According to r2SCAN, an In atom (bonded to 5 O; 3.54 Å from the defect) at interstitial H (charge +1; as a hydroxyl; nearest metals Zn at 2.4 Å, In at 2.5 Å, Zn at 2.8 Å, Zn at 2.9 Å and Ga at 3.2 Å) in low-density amorphous InGaZnO<sub>4</sub> (4.75 g/cm³) (remark: not checked against measurements; a learned potential made the glass; includes a lasting rearrangement of the glass; without the cell's charged background, about 0.2 eV higher per unit of positive charge; with the core hole its sign may differ) has an initial-state In 1s core-level shift (CLS) from the mean In binding energy in the defect-free film of 0.22 eV and an In 1s BE shift (initial state only, same atom, defective minus pristine) of 0.06 eV.